1. YCuOSe [P4/nmm]: HSE06 calculated lowest direct bandgap 2.426 eV, hole eff. mass (directional harmonic avg.) 0.577 mₑ [experimental value: optical gap = 2.58 eV (polycrystal, bulk)]